Crystal & Symmetry & System & Theory & Result \\
\hline
Bi3SbTe6 & - & isolated sheet & PW91 & calculated direct band gap 1.159 eV \\
Ca3BN2Br3 & R32 & - & r2SCAN & lattice parameter a 16.02 Å; c 12.03 Å; ρ_calc 2.973 g cm⁻³; mean nearest-neighbour distance 2.220 Å; shortest Ca nearest-neighbour distance 2.296 Å; distance from calcium to the furthest atom in its first coordination sphere 2.356 Å \\